## rhombohedral NiF3 in R-3c
r²SCAN results
largest site-resolved magnetic moment: 0.93 μB
magnetization: 0.27 T
magnitude of the spin polarisation P at the Fermi energy: 100 %
FM stabilisation energy against the most favourable competing order: 40 meV per magnetic atom

## Cu2AuVSe4 in P31
r²SCAN results
net magnetic moment μ: 0.00 Bohr magnetons per atom